Simulation summary

Formula	Space group	System	Functional	Remark	Result
MgRh₂Zn₂	P4/mbm, #127	-	r2SCAN+SOC	-	mean atomic volume 14.5 Å³/atom
chalcopyrite ZnGeSb₂	I-42d, #122	-	r²SCAN	-	mean atomic volume 28.5 Å³/atom
MoB3	R-3m	Al substituting for B, 1 in 24	r²SCAN	-	ΔE_sub 3.29 eV
(11-20) NiAs-type AlP surface	P6₃/mmc, #194	d_slab = 8.9 Å	LDA	-	vacuum work function 5.49 eV
PdCoO₂ delafossite	-	-	GGA-PBEsol	doubtful	mean Fermi velocity ⟨vF⟩ 5.071 10⁵ m/s
(10-10) LuIrSn surface	P-62m, #189	d_slab = 12.9 Å	r2SCAN+SOC	doubtful: it includes the strain energy of another functional's geometry	E_surf 1.56 J/m2
AuCu₅	P-62m, #189	neutral Cu monovacancy (next to 2 Au and 10 Cu), 36-atom supercell	r2SCAN+D3(BJ)	-	density of states N(E) averaged over approximately EF ± 0.4 eV 0.284 states/eV per atom
Y₂Ir₃Ga	R-3m, #166	-	r2SCAN-L	-	density of states N(E) averaged over approximately EF ± 0.4 eV 0.620 states/eV per atom